First-principles data

formula	space group	method	remark	result
Ca3Ir	Pnma	r2SCAN	-	interband ε2 (0.5 eV) 44; interband ε2 (0.75 eV) 30; interband ε2 (1 eV) 26; interband ε2 (1.25 eV) 22; interband ε2 (1.5 eV) 17; interband ε2 (2 eV) 13
AuMgSb	F-43m	r2SCAN	-	colour CIELAB (L*) 72; colour CIELAB (a*) -1; colour CIELAB (b*) -3; colour CIELAB (C*) 3
C14H16MgN2O12	P-1	r2SCAN+rVV10	-	calculated least direct gap 2.87 eV
Co4Ba3Ge4	I-43m	r2SCAN	-	reflectance (450 nm) 45 %; reflectance (550 nm) 48 %; reflectance (633 nm) 51 %; reflectance (650 nm) 51 %
Ba2Sc2O5	C2/c	HSE06	-	calculated band gap 4.74 eV
LaY2Mg3Ir3	Amm2	r2SCAN	-	interband ε2 (0.5 eV) 48; interband ε2 (0.75 eV) 47; interband ε2 (1 eV) 44; interband ε2 (1.25 eV) 36; interband ε2 (1.5 eV) 28; interband ε2 (2 eV) 21
RhNiTi2	P4/mmm	r2SCAN	-	nearest neighbours (Ti–Ni) 2.59 Å; nearest neighbours (Ti–Rh) 2.68 Å
PaRb3Po4	Cmmm	r2SCAN+rVV10	-	calculated least direct gap 0.79 eV; calculated band gap with spin-orbit coupling 0.32 eV
ZnRh2Ru	P4/mmm	r2SCAN	-	reflectance (450 nm) 72 %; reflectance (550 nm) 72 %; reflectance (633 nm) 70 %; reflectance (650 nm) 70 %
GaZnAu2Sc4	R-3m	r2SCAN	metallic, and in good metals electrons carry most of the heat	bulk over shear modulus 3.02; longitudinal sound speed 4.28 km/s; transverse sound speed 2.05 km/s; mean sound speed 2.30 km/s; Debye temperature 257 K; minimum lattice thermal conductivity 0.65 W/(m K)
Ag4Cu2Ba3	C2/m	r2SCAN	-	resistivity times mean free path along worst axis 33.0 ×10⁻¹⁶ Ω m²
Np3NiO10	P-1	r2SCAN	-	mean electron effective mass 12.00 m_e